Calculations on HfMoS2Te2 (space group P3m1) with TM (remark: doubtful: it includes the strain energy of another functional's geometry) yield a ΔHf of -0.8 eV/atom.
Calculations on VW3CN3 (space group Amm2, No. 38) with DFT (PBEsol) yield a ΔHf of -0.6 eV/atom.
With DFT (r2SCAN), we obtain for B7N5Sb2 (space group I-4m2, No. 119) a ΔHf of -0.2 eV/atom.
Calculations on BaAgZn2Ga (space group Imm2, No. 44) (at 3 GPa) with DFT (PBEsol) yield a mean atomic volume of 21 Å³/atom.
Calculations on VZr3Ti2N6 (space group P-3m1, No. 164) with PET-OMat-S (machine-learned potential) yield a lowest ω_opt(Γ) (< 0 if imaginary) of 95.15 cm^-1.
With DFT (PBEsol), we obtain for K2TeBr4I2 (space group I4/m, No. 87) (+3% biaxial strain in the (001) plane, other dimensions held) a static dielectric constant of 11.
Calculations on BIn3N3P (space group Amm2, No. 38) with DFT (PBEsol) yield a ΔHf of 0.0 eV/atom.
With PBEsol+U, we obtain for CuCdAlS3 (space group Cm, No. 8) (-1% biaxial strain in the (001) plane) a calculated band gap Eg of 1.2 eV.
Calculations on TiWIr6 (space group P4/mmm, No. 123) with PET-OMat-S (machine-learned potential) yield a bulk modulus of 324 GPa.
With DFT (PBEsol), we obtain for Mg2Sn3S3Se2 (space group R-3m, No. 166) (remark: without LO-TO splitting) a maximum zone-center phonon frequency (no LO-TO splitting) of 290 cm^-1.
With DFT (r2SCAN), we obtain for Hf3RuCN3 (space group Pm-3m) (on the lattice of Hf3ZrCN3) a net spin moment of 0.0 Bohr magnetons per atom.
With DFT (r2SCAN), we obtain for Pd4Au (space group Immm) (+1% biaxial strain in the (010) plane) a density of states within about 0.2 eV of the Fermi energy of 1.704 states/eV per atom, an elastic strain energy of 0.686 meV/atom and a mean biaxial stress (tension positive) of 0.632 GPa.
With DFT (r2SCAN), we obtain for BaMgTe2 (space group R3m, No. 160) a static dielectric constant of 16.
Calculations on Zn2Cd2SeTe3 (space group Amm2) with WC (remark: doubtful: it includes the strain energy of another functional's geometry) yield a ΔHf of -0.4 eV/atom.
Calculations on In2Al2As3N (space group Amm2, No. 38) with hybrid DFT (HSE06) (remark: doubtful: it includes the strain energy of another functional's geometry) yield a ΔHf of -0.3 eV/atom.
With hybrid DFT (HSE06), we obtain for PdSi (space group P4/nmm) a density of states within about 0.4 eV of the Fermi energy of 0.208 states/eV per atom.